First-principles data

Within optB88-vdW, AlNiLa in P6̄m2, no. 187 is found to have an elastic constant C44 of 11.64 GPa.